Simulation summary

formula, space group, system, functional, work function [eV]
Ti₅Sb, C2/m, (100) face, r²SCAN, 3.6
NbMo₅, Cmmm, (112) face, r²SCAN, 3.8
Ni2GaAs, P21/c, "(210) surface, no spin", r²SCAN, 4.6
MnFe₇, I4/mmm, (100) face, r²SCAN, 4.7
Sc₄HfN₄, R3̄m, (0001) face, r²SCAN, 4.5
Nb2B3, Cmcm, (131) surface, r²SCAN, 4.3
Ti₂NbSi, P4₂/n, (150) face, GGA-PBEsol, 4.0
half-Heusler MgNiSb, F-43m, "(110) surface, no spin", r²SCAN, 4.3
Fe3Co4Ge2, P-3m1, (01-12) surface, r²SCAN, 4.3
Ti4Ni4Ge7, I4/mmm, "(100) surface, no spin", GGA-PBEsol, 4.8
Zr₃Zn₁₁, Immm, (123) face, r²SCAN, 4.3
DyV₂Ga₄, I4/mmm, (101) face, r²SCAN, 4.6
FePd4, I4/m, (231) surface, r²SCAN, 4.7
V₃B₄, Immm, (015) face, r²SCAN, 4.7
TbAgGa₂, Pnma, (210) face, r²SCAN, 4.0
L21 Fe₂MnSi, -, (110) face, r²SCAN, 4.7
TbTiSi, P4/nmm, (001) surface, r²SCAN, 2.8
Mn2Fe7, P-3m1, (10-13) surface, r²SCAN, 4.5
MgNiGe, Pnma, "(301) surface, no spin", r²SCAN, 4.1
V5Pt, C2/m, (110) surface, r²SCAN, 3.7
ThFe₄B, P6/mmm, (101̄2) face, r²SCAN, 3.9
Ta5GaB2, I4/mcm, (001) surface, r²SCAN, 4.8
Sc2Au, Pnma, (001) surface, r²SCAN, 3.0
CaPtIn₂, Cmcm, (010) face, r²SCAN, 3.0